Task: estimate the r2SCAN result for a Zn atom (bonded to 4 O; 3.82 Å from the defect) at interstitial H (charge +1; as a hydroxyl; nearest metals Ga at 2.3 Å, In at 2.8 Å, In at 2.9 Å, In at 3.2 Å and In at 3.3 Å) in low-density a-InGaZnO4 (ρ = 5.53 g/cm³) (remark: not checked against measurements; a learned potential made the glass; without the cell's charged background, about 0.2 eV higher per unit of positive charge; with the core hole its sign may differ).
Answer: initial-state chemical shift of the Zn 1s binding energy from its mean in the defect-free film 0.78 eV and initial-state ΔBE(Zn 1s) vs. the same atom without the defect 0.24 eV

Q: What does r2SCAN give for a Zn atom (bonded to 5 O; to 6 O without the defect; 2.43 Å from the defect) at an O vacancy (charge +2; the missing O was bonded to 2 In and 2 Zn; nearest metals In at 2.0 Å, Zn at 2.4 Å, In at 2.7 Å, Zn at 2.8 Å and In at 3.4 Å) in amorphous indium gallium zinc oxide with an atomic ratio of In:Ga:Zn = 4:1:1 (remark: not checked against measurements; a learned potential made the glass; includes a lasting rearrangement of the glass; without the cell's charged background, about 0.2 eV higher per unit of positive charge; with the core hole its sign may differ)?
A: The initial-state chemical shift of the Zn 1s binding energy from its mean in the defect-free film is -0.01 eV and the initial-state ΔBE(Zn 1s) vs. the same atom without the defect is 0.28 eV.

Q: What does r2SCAN give for a Zn atom (bonded to 5 O; 2.81 Å from the defect) (the lower in shift of 2 such) at interstitial H (charge +1; as a hydroxyl; nearest metals Zn at 2.4 Å, In at 2.8 Å, Zn at 2.8 Å, Zn at 2.8 Å and In at 2.9 Å) in amorphous InZnO_x (In/Zn = 1/5) (remark: not checked against measurements; a learned potential made the glass; includes a lasting rearrangement of the glass; without the cell's charged background, about 0.2 eV higher per unit of positive charge; with the core hole its sign may differ)?
A: The initial-state chemical shift of the Zn 1s binding energy from its mean in the defect-free film is -0.26 eV and the initial-state ΔBE(Zn 1s) vs. the same atom without the defect is -0.02 eV.

Task: estimate the r2SCAN result for a Zn atom (bonded to 4 O; 2.45 Å from the defect) at interstitial H (charge +1; as a hydroxyl; nearest metals Zn at 2.4 Å, Zn at 2.4 Å, Zn at 2.6 Å, Zn at 2.8 Å and Zn at 2.8 Å) in amorphous GaZnO_x (Ga/Zn = 1/5) (remark: not checked against measurements; a learned potential made the glass; includes a lasting rearrangement of the glass; without the cell's charged background, about 0.2 eV higher per unit of positive charge; with the core hole its sign may differ).
Answer: initial-state chemical shift of the Zn 1s binding energy from its mean in the defect-free film 0.31 eV and initial-state ΔBE(Zn 1s) vs. the same atom without the defect 0.17 eV

Q: What does r2SCAN give for a Zn atom (neighbours O at 1.88, 1.89 and 1.96 Å; nearest metal Ga at 2.89 Å; 3.06 Å from the defect) at an O vacancy (charge +2; the missing O was bonded to 2 Ga and 2 Zn; nearest metals Ga at 2.5 Å, Zn at 2.6 Å, Zn at 3.0 Å, Ga at 3.1 Å and Zn at 3.1 Å) in amorphous Ga-Zn oxide (Ga:Zn = 1:1) (remark: not checked against measurements; a learned potential made the glass; without the cell's charged background, about 0.2 eV higher per unit of positive charge; with the core hole its sign may differ)?
A: The initial-state chemical shift of the Zn 1s binding energy from its mean in the defect-free film is 1.25 eV and the initial-state ΔBE(Zn 1s) vs. the same atom without the defect is 0.95 eV.

Task: estimate the r2SCAN result for a Zn atom (bonded to 4 O; 3.46 Å from the defect) at an O vacancy holding two H (charge +2; as one H on metal and a hydroxyl; the missing O was bonded to 1 In and 2 Ga; nearest metals Ga at 2.0 Å, In at 2.0 Å, Ga at 2.5 Å, Zn at 3.5 Å and Ga at 3.5 Å) in amorphous In-Ga-Zn oxide (In:Ga:Zn = 2:3:1) (remark: not checked against measurements; a learned potential made the glass; without the cell's charged background, about 0.2 eV higher per unit of positive charge; with the core hole its sign may differ).
Answer: initial-state chemical shift of the Zn 1s binding energy from its mean in the defect-free film -0.24 eV and initial-state ΔBE(Zn 1s) vs. the same atom without the defect 0.07 eV

Q: What does r2SCAN give for a Zn atom (bonded to 4 O; 3.90 Å from the defect) at an O vacancy (charge 0; the missing O was bonded to 1 Ga and 2 Zn; nearest metals Zn at 1.4 Å, Ga at 1.5 Å, Zn at 2.2 Å, Ga at 3.2 Å and Ga at 3.5 Å) in amorphous GaZnO_x (Ga/Zn = 1/2) (remark: not checked against measurements; a learned potential made the glass; with the core hole its sign may differ)?
A: The initial-state chemical shift of the Zn 1s binding energy from its mean in the defect-free film is 0.04 eV and the initial-state ΔBE(Zn 1s) vs. the same atom without the defect is 0.00 eV.

Task: estimate the r2SCAN result for a Zn atom (bonded to 4 O; 2.46 Å from the defect) at interstitial H (charge +1; as a hydroxyl; nearest metals Zn at 2.5 Å, Zn at 2.5 Å, Zn at 2.5 Å, In at 2.6 Å and In at 2.7 Å) in amorphous In-Ga-Zn oxide (In:Ga:Zn = 2:1:2) (remark: not checked against measurements; a learned potential made the glass; the structure isn't a minimum in HSE06; without the cell's charged background, about 0.2 eV higher per unit of positive charge; with the core hole its sign may differ).
Answer: initial-state chemical shift of the Zn 1s binding energy from its mean in the defect-free film 0.20 eV and initial-state ΔBE(Zn 1s) vs. the same atom without the defect -0.14 eV

Q: What does r2SCAN give for a Zn atom (bonded to 4 O; 2.91 Å from the defect) at an O vacancy (charge +2; the missing O was bonded to 2 In, 1 Ga and 1 Zn; nearest metals In at 2.1 Å, In at 2.3 Å, Ga at 2.4 Å, Zn at 2.9 Å and Ga at 3.3 Å) in amorphous indium gallium zinc oxide with an atomic ratio of In:Ga:Zn = 3:1:2 (remark: not checked against measurements; a learned potential made the glass; includes a lasting rearrangement of the glass; without the cell's charged background, about 0.2 eV higher per unit of positive charge; with the core hole its sign may differ)?
A: The initial-state chemical shift of the Zn 1s binding energy from its mean in the defect-free film is 0.13 eV and the initial-state ΔBE(Zn 1s) vs. the same atom without the defect is 0.06 eV.

Task: estimate the r2SCAN result for a Zn atom (bonded to 4 O; 2.72 Å from the defect) at an O vacancy holding two H (charge 0; as two H on metals; the missing O was bonded to 3 In; nearest metals In at 2.1 Å, In at 2.1 Å, In at 2.1 Å, Ga at 3.2 Å and Zn at 3.7 Å) in amorphous In-Ga-Zn oxide (In:Ga:Zn = 1:2:1) (remark: not checked against measurements; a learned potential made the glass; with the core hole its sign may differ).
Answer: initial-state chemical shift of the Zn 1s binding energy from its mean in the defect-free film -0.39 eV and initial-state ΔBE(Zn 1s) vs. the same atom without the defect -0.02 eV

Q: What does r2SCAN give for a Zn atom (bonded to 4 O; 2.07 Å from the defect) at an O vacancy (charge +2; the missing O was bonded to 2 In, 1 Ga and 1 Zn; nearest metals Zn at 2.1 Å, In at 2.5 Å, In at 2.5 Å, Ga at 2.7 Å and In at 3.5 Å) in amorphous In-Ga-Zn oxide (In:Ga:Zn = 3:1:1) (remark: not checked against measurements; a learned potential made the glass; includes a lasting rearrangement of the glass; without the cell's charged background, about 0.2 eV higher per unit of positive charge; with the core hole its sign may differ)?
A: The initial-state chemical shift of the Zn 1s binding energy from its mean in the defect-free film is -0.17 eV and the initial-state ΔBE(Zn 1s) vs. the same atom without the defect is -0.22 eV.

Q: What does r2SCAN give for a Zn atom (bonded to 4 O and 1 H; to 4 O without the defect; 1.81 Å from the defect) at interstitial H (charge -1; as H on metal; nearest metals Zn at 1.7 Å, Zn at 1.8 Å, In at 2.8 Å, Zn at 2.9 Å and Zn at 3.1 Å) in amorphous InZnO_x (In/Zn = 1/1) (remark: not checked against measurements; a learned potential made the glass; usually not the lowest form at this charge; without the cell's charged background, about 0.2 eV higher per unit of positive charge; with the core hole its sign may differ)?
A: The initial-state chemical shift of the Zn 1s binding energy from its mean in the defect-free film is -0.07 eV and the initial-state ΔBE(Zn 1s) vs. the same atom without the defect is 0.03 eV.

Q: What does r2SCAN give for a Zn atom (bonded to 3 O; to 4 O without the defect; 1.56 Å from the defect) at an O vacancy (charge 0; the missing O was bonded to 2 Ga and 2 Zn; nearest metals Zn at 1.6 Å, Ga at 1.6 Å, Zn at 2.2 Å, Ga at 2.3 Å and Ga at 3.2 Å) in amorphous GaZnO_x (Ga/Zn = 5/1) (remark: not checked against measurements; a learned potential made the glass; with the core hole its sign may differ)?
A: The initial-state chemical shift of the Zn 1s binding energy from its mean in the defect-free film is 0.04 eV and the initial-state ΔBE(Zn 1s) vs. the same atom without the defect is 0.34 eV.

Q: What does r2SCAN give for a Zn atom (bonded to 5 O; 3.79 Å from the defect) at an O vacancy (charge 0; the missing O was bonded to 1 Ga and 2 Zn; nearest metals Zn at 1.6 Å, Ga at 1.6 Å, Zn at 2.2 Å, Zn at 2.6 Å and Ga at 3.3 Å) in amorphous indium gallium zinc oxide with an atomic ratio of In:Ga:Zn = 1:3:6 (remark: not checked against measurements; a learned potential made the glass; with the core hole its sign may differ)?
A: The initial-state chemical shift of the Zn 1s binding energy from its mean in the defect-free film is -0.30 eV and the initial-state ΔBE(Zn 1s) vs. the same atom without the defect is -0.02 eV.

Task: estimate the r2SCAN result for a Zn atom (bonded to 3 O and 1 H; to 4 O without the defect; 1.73 Å from the defect) at an O vacancy holding one H (charge +1; as H on metal; the missing O was bonded to 4 Zn; nearest metals Zn at 2.1 Å, Zn at 2.3 Å, Zn at 2.4 Å, Zn at 2.6 Å and Zn at 3.3 Å) in amorphous indium gallium zinc oxide with an atomic ratio of In:Ga:Zn = 1:1:4 (remark: not checked against measurements; a learned potential made the glass; includes a lasting rearrangement of the glass; without the cell's charged background, about 0.2 eV higher per unit of positive charge; with the core hole its sign may differ).
Answer: initial-state chemical shift of the Zn 1s binding energy from its mean in the defect-free film 0.65 eV and initial-state ΔBE(Zn 1s) vs. the same atom without the defect 0.38 eV

Q: What does r2SCAN give for a Zn atom (bonded to 4 O; 2.98 Å from the defect) at interstitial H (charge -1; as H on metal; nearest metals In at 1.8 Å, Zn at 2.3 Å, In at 2.8 Å, Zn at 3.0 Å and Zn at 3.1 Å) in amorphous indium gallium zinc oxide with an atomic ratio of In:Ga:Zn = 4:2:3 (remark: not checked against measurements; a learned potential made the glass; usually not the lowest form at this charge; without the cell's charged background, about 0.2 eV higher per unit of positive charge; with the core hole its sign may differ)?
A: The initial-state chemical shift of the Zn 1s binding energy from its mean in the defect-free film is 0.42 eV and the initial-state ΔBE(Zn 1s) vs. the same atom without the defect is 0.08 eV.